Br4 I2 Zr3 (Cm) was studied in DFT-r2SCAN, where its smallest principal value of the conduction-band effective mass tensor equals 0.55 m_e, its electron effective mass in the heaviest direction equals 1.07 m_e, its DOS effective mass of electrons m_de equals 1.29 m_e, its energy separation to the next conduction band at the CBM equals 0.13 eV, its minimum CB to CB+1 separation ΔE_min around the CBM equals 0.12 eV and its minimum eigenvalue of the hole effective-mass tensor equals 0.44 m_e.

NbSiAs (P4/nmm) was studied in DFT-r2SCAN, where its heat of formation equals -0.64 eV/atom.

Hg3 In2 Se6 (P31m) was studied in r2SCAN with spin-orbit coupling, where its ΔE_valley (VBM, r2SCAN) equals 0.000 meV.

Within r2SCAN+rVV10, Br4 Mg1 Sc2 Te2 (C2/m) is found to have a magnetic moment of 0.00 μB per atom.